{"formula": "MoSi2-type ZnTi2", "xc": "SCAN", "electronic density of states near the Fermi level (within about 0.4 eV) [states/eV per atom]": 0.771}